| compound | theory | result |
|---|---|---|
| CH2CNH adsorbed on Ni/Si-terminated NiSi(111) | rev-vdW-DF2 | nearest-neighbour C_ads–Si_surf distance 1.91 Å; nearest-neighbour N_ads–Si_surf distance 1.84 Å; C–H bond length in the adsorbate 1.10 Å; d(C–C) in the adsorbate 1.45 Å; C–N bond length in the adsorbate 1.36 Å; N–H bond length in the adsorbate 1.03 Å |
| CCCC on the Si-terminated IrSi(011) surface (axes b < a < c) | rev-vdW-DF2 | nearest-neighbour C_ads–Si_surf distance 1.83 Å; nearest-neighbour C_ads–Ir_surf distance 2.37 Å; maximum C-C bond length within the adsorbate 1.34 Å |